Simulation summary

Ca$_4$PuSe$_5$ (space group I4/mmm) was studied in r²SCAN+rVV10, where its formation energy equals -2.23 eV per atom.